formula & space group & functional & density of states N(E) averaged over approximately EF ± 0.2 eV [states/eV per atom] \\
\hline
GeIrNi & No. 38 & PBEsol & 0.652 \\